Within harmonic transition-state theory on rev-vdW-DF2, decomposition of adsorbed RuO3(OH) to adsorbed RuO3 and adsorbed OH on the Ru(0001) surface (remark: this method missed its lab check on barriers) is found to have a log10 k_fwd (s⁻¹) at 200 °C of 11.9, a log10 k_fwd (s⁻¹) at 300 °C of 12.1, a log10 k_fwd (s⁻¹) at 400 °C of 12.3 and a log₁₀(k_−1/s⁻¹), reverse step, per site with θ = 1 for each reacting adsorbate, T = 300 °C of 8.0.